Q: What does r2SCAN ΔSCF on r2SCAN+rVV10 geometries give for a C atom (in C4H10AlO; bonded to 3 H and C; one of 2 alike) of reacted AlMe2(OiPr) (split into C4H10AlO (on O) and CH3 (on Si)) on OH-terminated amorphous SiO2 (4.1 OH nm⁻²) (adsorbate coverage of 0.69 per nm²) (remark: not checked against measurements; one small patch, and a learned potential made the glass; the surface is metastable, as it has a lower form; other products may be lower)?
A: The C 1s binding energy shift relative to C bonded to 3 H and C in gas-phase AlMe2(OiPr) is 0.02 eV, the initial-state part of the C 1s shift (relative to C bonded to 3 H and C in gaseous AlMe2(OiPr)) is 0.68 eV and the final-state (screening) part of the C 1s shift (relative to C bonded to 3 H and C in gaseous AlMe2(OiPr)) is -0.66 eV.